Computed values

r2SCAN+rVV10 run on C6H3FeN2O5 in C2/c finished: E_f = -0.62 eV/atom